## CoNiSi4 (P4/mmm), (101)-oriented surface, 12.4 Å thick layer
DFT-PBE results
average nearest-neighbor distance: 2.306 Å
film thickness (nucleus to nucleus): 10.72 Å
smallest interatomic separation: 2.272 Å

## ordered AsSbSe0.5Te2.5 (Cm), neutral Va_As defect (next to 6 Te), 30 atoms per supercell
DFT-PBE results
mean outward displacement of first-shell atoms from the defect site: 0.181 Å
maximum host-atom displacement: 0.379 Å

## L11 PtPd, Cu_Pt defect, on 1 of 16 sublattice sites
DFT-r2SCAN results
remark: doubtful: it includes the strain energy of another functional's geometry
substitution energy: -0.11 eV

## PdSeS (P213)
WC results
calculated bandgap: 0.00 eV
measured: PdSeS (PdS2 type): band gap 0.65 eV

## ordered Ta0.75Nb0.25C (P-6m2)
DFT (LDA) results
average DOS within approximately ±0.4 eV of the Fermi level: 0.398 states/eV per atom

## In2AlP3 (P-3m1), (10-10)-oriented surface, 13.0 Å thick layer
DFT-PBEsol results
surface formation energy: 0.79 J/m^2

## ordered Cd0.75Zn0.25Se0.25S0.75 (Pmm2), As_S defect (next to 3 Cd and 1 Zn), on 1 of 12 sublattice sites
PET-MAD-S 1.6 (machine-learned potential) results
substitution energy: 2.17 eV

## Lu6ZnSnC2 (P4/mmm)
DFT-PBEsol results
lattice parameter a: 4.684 Å
c: 9.380 Å

## PtGe2 (Pnnm), (100)-oriented surface, 14.4 Å thick layer
PET-OMAD-S (machine-learned potential) results
surface formation energy: 1.62 J/m^2

## GaAl2AsSb2 (P3m1), (11-20)-oriented surface, 6.4 Å thick layer
LAK results
remark: doubtful: it includes the strain energy of another functional's geometry
surface formation energy: 0.66 J/m^2

## Ca2AsCl (P3m1), neutral Cl_As defect, biaxially strained by +1.5% in the (0001) plane (ordered-cell indices), supercell of 36 atoms
DFT-PBEsol results
mean outward displacement of first-shell atoms from the defect site: 0.085 Å
maximum host-atom displacement: 0.221 Å

## YN (P63/mmc), neutral Va_Y defect, supercell size: 48 atoms, chemical potential limit: N-rich
DFT (LDA) results
remark: doubtful: it includes the strain energy of another functional's geometry
defect formation energy: 5.35 eV

## orthorhombic PdS2, 2D form, 1-layer
rev-vdW-DF2 results
cleavage energy: 0.42 J/m^2

## ordered W0.25Mo0.75Te2 (Pm), Sb_Te defect (site 1 of 8), on 1 of 16 sublattice sites
rev-vdW-DF2 results
average DOS within approximately ±0.4 eV of the Fermi level: 0.356 states/eV per atom

## ordered Ga0.75Al0.25As (Cm)
revPBE results
calculated maximum gap around the Fermi energy: 0.473 eV
calculated ε(lowest unoccupied) − ε(highest occupied): 0.473 eV
measured: Ga0.75Al0.25As (alloy, F-43m): band gap 1.81 eV (film, 300 K, direct, reflectivity)

## RuSeTe (Pmn21), (100)-oriented surface, 9.8 Å thick layer
optB86b-vdW results
electron work function: 5.06 eV

## MgAl (R-3m), In substituting for Al, 1 in 16
DFT-PBEsol results
remark: doubtful: it includes the strain energy of another functional's geometry
substitution energy: -0.17 eV

## ordered NiGe0.5Si0.5 (Pmn21), (010)-oriented surface, 15.7 Å thick layer
DFT-PBEsol results
average DOS within approximately ±0.2 eV of the Fermi level: 0.424 states/eV per atom

## NaLi3S2 (Fd-3m), neutral F interstitial, 24-atom cell
optB88-vdW results
total spin magnetic moment of the cell: 0.997 μB
largest local magnetic moment (spin contribution): 0.150 μB

## CaMnSi (P4/nmm), neutral Va_Ca defect, 24-atom simulation cell, with respect to the elemental phases
SevenNet-0 (machine-learned potential) results
defect formation energy: 1.71 eV

## fluorite-type PtAl2 (Fm-3m), neutral Va_Al defect, 48 atoms per supercell
LAK results
average DOS within approximately ±0.4 eV of the Fermi level: 0.367 states/eV per atom

## YGa2Sc9N12 (C2/m)
DFT-PBE results
ΔHf: -1.52 eV/atom

## AgCl, thin (001)-oriented layer, thickness ~11 Å, Na replacing the outermost Ag atoms
r²SCAN+rVV10 results
EA: 2.52 eV

## Al3InSb4 (P-43m), neutral H interstitial, 32-atom cell, from the pure elements
DFT-PBEsol results
defect formation energy: 1.18 eV